Relaxed structures from a DFT study of Pt(MeCp)Me3 adsorbed on bare Ir(111)

They can include metastable forms and reference structures, such as a clean host or a free molecule. Learned potentials proposed many of the starting structures, and made any amorphous part.

A slab (C9H16Ir64Pt), relaxed in r2SCAN+rVV10 with the first 32 atoms held:
90
Lattice="10.8437 0 0 -5.4218 9.3909 0 0 0 28" pbc="T T F"
Ir 0 1.565 5
Ir 2.711 1.565 5
Ir 5.422 1.565 5
Ir 8.133 1.565 5
Ir -1.355 3.913 5
Ir 1.355 3.913 5
Ir 4.066 3.913 5
Ir 6.777 3.913 5
Ir -2.711 6.261 5
Ir 0 6.261 5
Ir 2.711 6.261 5
Ir 5.422 6.261 5
Ir -4.066 8.608 5
Ir -1.355 8.608 5
Ir 1.355 8.608 5
Ir 4.066 8.608 5
Ir 1.355 0.783 7.213
Ir 4.066 0.783 7.213
Ir 6.777 0.783 7.213
Ir 9.488 0.783 7.213
Ir 0 3.13 7.213
Ir 2.711 3.13 7.213
Ir 5.422 3.13 7.213
Ir 8.133 3.13 7.213
Ir -1.355 5.478 7.213
Ir 1.355 5.478 7.213
Ir 4.066 5.478 7.213
Ir 6.777 5.478 7.213
Ir -2.711 7.826 7.213
Ir 0 7.826 7.213
Ir 2.711 7.826 7.213
Ir 5.422 7.826 7.213
Ir 0.01 0.007 9.377
Ir 4.068 2.348 9.386
Ir 6.787 2.345 9.386
Ir -1.345 2.354 9.396
Ir 1.363 2.365 9.412
Ir -2.693 4.69 9.399
Ir 0.006 4.693 9.418
Ir 2.695 4.682 9.406
Ir 5.424 4.689 9.388
Ir -4.049 7.035 9.383
Ir -1.331 7.03 9.413
Ir 1.345 7.025 9.406
Ir 4.064 7.032 9.383
Ir -2.703 9.39 9.391
Ir 0.007 9.382 9.386
Ir 2.715 9.385 9.382
Ir 0.002 1.516 11.537
Ir -2.747 6.282 11.544
Ir 2.758 6.279 11.532
Ir 1.361 8.633 11.548
Ir 2.738 1.546 11.562
Ir 8.127 1.55 11.559
Ir 5.431 1.564 11.565
Ir -1.386 3.896 11.599
Ir 4.098 3.899 11.559
Ir 6.762 3.904 11.558
Ir 5.426 6.263 11.557
Ir -4.072 8.604 11.559
Ir -1.354 8.634 11.562
Ir 4.072 8.606 11.556
Ir 1.39 3.898 11.755
Ir -0.001 6.295 11.789
C 0.474 3.589 13.719
C -0.907 4.185 13.665
C 1.455 4.674 13.805
C -0.702 5.668 13.769
C 0.723 5.982 13.848
H 0.652 2.557 13.998
H -1.484 6.326 14.134
H -1.747 3.703 14.176
H 2.455 4.574 14.21
H 2.289 7.427 14.169
H 0.661 8.05 14.425
C 1.301 7.178 14.563
H 1.406 6.985 15.636
Pt -0.056 4.404 15.892
H -0.86 1.985 16.111
H 0.834 2.117 16.683
C -0.163 2.558 16.725
H -2.46 4.611 16.806
H 2.259 4.794 16.953
H -1.569 6.148 17.018
C -1.522 5.063 17.133
C 1.255 4.918 17.364
H 1.087 5.962 17.637
H -0.512 2.606 17.755
H 1.135 4.288 18.245
H -1.326 4.81 18.174

A slab (C9H16Ir64Pt), relaxed in r2SCAN+rVV10 with the first 32 atoms held:
90
Lattice="10.8437 0 0 -5.4218 9.3909 0 0 0 28" pbc="T T F"
Ir 0 1.565 5
Ir 2.711 1.565 5
Ir 5.422 1.565 5
Ir 8.133 1.565 5
Ir -1.355 3.913 5
Ir 1.355 3.913 5
Ir 4.066 3.913 5
Ir 6.777 3.913 5
Ir -2.711 6.261 5
Ir 0 6.261 5
Ir 2.711 6.261 5
Ir 5.422 6.261 5
Ir -4.066 8.608 5
Ir -1.355 8.608 5
Ir 1.355 8.608 5
Ir 4.066 8.608 5
Ir 1.355 0.783 7.213
Ir 4.066 0.783 7.213
Ir 6.777 0.783 7.213
Ir 9.488 0.783 7.213
Ir 0 3.13 7.213
Ir 2.711 3.13 7.213
Ir 5.422 3.13 7.213
Ir 8.133 3.13 7.213
Ir -1.355 5.478 7.213
Ir 1.355 5.478 7.213
Ir 4.066 5.478 7.213
Ir 6.777 5.478 7.213
Ir -2.711 7.826 7.213
Ir 0 7.826 7.213
Ir 2.711 7.826 7.213
Ir 5.422 7.826 7.213
Ir 0.015 0.003 9.415
Ir 2.708 0.001 9.415
Ir -1.345 2.341 9.402
Ir 1.362 2.326 9.426
Ir 4.066 2.339 9.4
Ir 6.783 2.348 9.386
Ir -2.706 4.697 9.392
Ir 0.009 4.683 9.393
Ir 2.713 4.683 9.392
Ir 5.431 4.697 9.389
Ir -1.354 7.042 9.39
Ir 1.361 7.037 9.388
Ir 4.077 7.043 9.389
Ir -4.06 7.057 9.403
Ir 0.001 9.389 9.389
Ir 2.722 9.388 9.389
Ir -0.042 1.567 11.64
Ir 2.763 1.563 11.639
Ir 5.443 1.567 11.558
Ir 8.117 1.565 11.556
Ir -1.362 3.926 11.56
Ir 1.359 3.931 11.562
Ir 4.079 3.924 11.559
Ir 6.779 3.914 11.563
Ir -2.706 6.258 11.564
Ir 0.009 6.253 11.564
Ir 2.713 6.252 11.565
Ir 5.423 6.259 11.563
Ir -1.318 8.577 11.553
Ir 1.358 8.604 11.561
Ir 4.036 8.579 11.552
Ir -4.066 8.612 11.672
C 1.343 0.052 13.628
C 0.164 1.009 13.703
C 2.53 0.999 13.708
H 3.475 0.572 14.045
H 10.065 0.583 14.045
C 0.648 2.221 14.382
C 2.049 2.228 14.364
H 2.665 3.109 14.515
H 0.028 3.092 14.561
H 5.852 7.751 14.648
H -3.205 7.735 14.663
C -4.093 8.37 14.691
H -4.101 8.836 15.728
Pt 1.479 1.4 16.41
H 1.378 3.988 16.576
H -0.933 2.198 16.845
H 10.013 0.409 16.942
C 1.846 3.228 17.202
H 2.931 3.351 17.197
C -0.384 1.353 17.256
H 3.126 0.208 18.003
C 2.071 0.462 18.149
H 1.465 3.276 18.22
H -0.328 1.408 18.341
H -3.918 8.935 18.321
H 1.974 1.108 19.022
